First-principles data

We ran LDA on Ag2Al2STe3 (space group C2) (at 1.5 GPa) and found that its calculated minimum direct energy gap is 1.222 eV.